Simulation summary

Formula & Symmetry & Theory & Formation enthalpy [eV per atom] \\
\hline
Cs$_4$FeWO$_8$ & P2$_1$/m, #11 & r²SCAN+U & -1.87 \\